| compound | case | functional | remark | core-level Cu 2p3/2 binding energy (from the Fermi level, calibrated to one measured line) [eV] | core-level Cu 2p3/2 binding-energy shift (relative to the substrate's own line) [eV] | initial-state part of the Cu 2p3/2 shift (relative to the substrate's own line) [eV] | final-state (screening) part of the Cu 2p3/2 shift (relative to the substrate's own line) [eV] |
|---|---|---|---|---|---|---|---|
| bare (111)-oriented copper surface | surface Cu atom (bonded to 9 Cu, and to Si of the adsorbate; level with the adsorbate-free surface's top heavy atom; Cu-Cu 2.49 to 2.60 Å, Cu-adsorbate Si 2.27 Å) beside reacted SiH3Cl (split into ClH2Si (on Cu) and H (on Cu)), surface coverage 1.14 nm⁻² | r2SCAN ΔSCF on r2SCAN+rVV10 geometries | its lab check passed, but had no case like this; other products may be lower | 933.12 | 0.32 | 0.47 | -0.15 |